Computed values

With DFT (LDA), we obtain for Ca2Au2Ag2SiGe3 (space group C2) (remark: doubtful: it includes the strain energy of another functional's geometry) a formation energy referenced to the I-4m2 phases of CaAuAgGe2 and CaAuAgSi2 of -1.157 meV atom⁻¹.